When Mg migration by the interstitial mechanism in CaF2 [Fm-3m] (path: the lowest for long-range travel, charge +2) is calculated with r2SCAN (remark: a rival form or path lies close; not checked against measurements), the migration barrier at a hydrostatic volumetric strain of -1.5% is 2.258 eV, the migration barrier at a hydrostatic volumetric strain of +1.5% is 2.042 eV, the migration energy at -2% biaxial strain in the (001) plane for the most favorable orientation is 2.269 eV, the migration energy at +2% biaxial strain in the (001) plane for the most favorable orientation is 1.865 eV, the migration energy at -1% strain under uniaxial stress along [110], most favorable orientation is 2.122 eV and the migration energy at +1% strain under uniaxial stress along [110], most favorable orientation is 2.085 eV. When Ta hopping between interstitial positions in corundum (Al2O3) (path: the lowest for long-range travel along one line, charge +2) is calculated with r2SCAN (remark: a rival form or path lies close; the supercell may bias an open shell's anisotropy; not checked against measurements), the migration barrier at a hydrostatic volumetric strain of -1.5% is 2.784 eV, the migration barrier at a hydrostatic volumetric strain of +1.5% is 2.704 eV, the Em at -2% biaxial (001) in-plane strain is 2.741 eV, the Em at +2% biaxial (001) in-plane strain is 2.679 eV, the migration energy at -1% strain under uniaxial stress along [100], most favorable orientation is 2.746 eV and the migration energy at +1% strain under uniaxial stress along [100], most favorable orientation is 2.727 eV. We ran r2SCAN on vacancy-assisted diffusion of substitutional Nb on Ge sites in rutile GeO2 (path: the lowest for long-range travel along one line, charge -3) (remark: a rival form or path lies close; not checked against measurements) and found that its migration barrier at a hydrostatic volumetric strain of -1.5% is 4.420 eV, its migration barrier at a hydrostatic volumetric strain of +1.5% is 4.072 eV, its Em at -2% biaxial (001) in-plane strain is 4.530 eV, its Em at +2% biaxial (001) in-plane strain is 3.868 eV, its migration energy at -1% strain under uniaxial stress along [100], most favorable orientation is 4.285 eV and its migration energy at +1% strain under uniaxial stress along [100], most favorable orientation is 4.192 eV. When vacancy-assisted diffusion of substitutional F on O sites in cubic O3Sc2 (path: the lowest for long-range travel, charge +3) is calculated with r2SCAN (remark: the pair may not be bound; a rival form or path lies close; not checked against measurements), the migration barrier at a hydrostatic volumetric strain of -1.5% is 1.179 eV, the migration barrier at a hydrostatic volumetric strain of +1.5% is 1.061 eV, the migration energy at -2% biaxial strain in the (001) plane for the most favorable orientation is 1.163 eV, the migration energy at +2% biaxial strain in the (001) plane for the most favorable orientation is 0.965 eV, the migration energy at -1% strain under uniaxial stress along [110], most favorable orientation is 1.142 eV and the migration energy at +1% strain under uniaxial stress along [110], most favorable orientation is 1.104 eV.